PBEsol predicts that Cs2GaInI6 [P4/mmm] (on the lattice of Cs2LuInI6) has an average DOS within approximately ±0.2 eV of the Fermi level of 0.255 states/eV per atom.